TaMoSi<sub>2</sub>C<sub>4</sub> (#156) | DFT (r2SCAN) | mass density: 6.608 g/cm³ | mean nearest-neighbor separation: 1.946 angstrom | cell parameter a: 3.162 angstrom | cell length c: 11.06 angstrom | ⟨d<sub>NN</sub>⟩ (Ta site, 4-fold coordination): 2.062 angstrom
Ta<sub>5</sub>Fe (#123) | MACE-MPA-0 (machine-learned potential) | lowest Γ-point phonon frequency excluding acoustic modes (imaginary reported as negative): 58.11 cm^-1
BaAuZn<sub>2</sub>Pb (#107) | DFT (PBEsol) | enthalpy of formation: -0.38 eV atom⁻¹
CuBSSe (#9), +0.8% biaxial strain in the (100) plane | DFT (PBEsol) | strong optical absorption onset E<sub>onset</sub> at 10 μm⁻¹: 2.618 eV | reflectance at 589 nm: 32.17 % | n at 589 nm: 3.620 | imaginary refractive index (589 nm): 0.041 | n at 193 nm: 2.623 | imaginary refractive index (193 nm): 1.839